S$_3$Sb$_4$Se$_2$Te (space group P3m1) by rev-vdW-DF2 => V/N 27.2 Å^3/atom
C4H8I4Sn (space group P-421c) by CHGNet 0.3.0+D3(BJ) (machine-learned potential) (remark: without LO-TO splitting) => top zone-centre optical mode 3127 cm⁻¹